crystal & space group & case & method & result \\
\hline
orthorhombic manganese monophosphide (100) & Pnma & 7.7 Å slab & GGA-PBEsol & surface energy γ 2.91 J/m^2 \\
hexagonal AlNbTiC & P$\bar{6}$m2 & neutral helium interstitial defect (He$_{\mathrm{i}}$), supercell of 32 atoms & r²SCAN & max. displacement of host atoms 0.219 Å \\